| formula | space group | case | functional | result |
|---|---|---|---|---|
| orthorhombic BaYAgS2Se | Cmcm, no. 63 | - | MVS | calculated maximum bandgap in the neighbourhood of the Fermi energy 2.012 eV; calculated E_gap (HOMO-LUMO) 2.012 eV |
| (110)-oriented tetragonal Ti3TaRu2 surface | P4/mmm, no. 123 | slab thickness = 4.3 Å | SOGGA | mean density of states in a window of roughly ±0.2 eV centred on EF 1.062 states/eV per atom |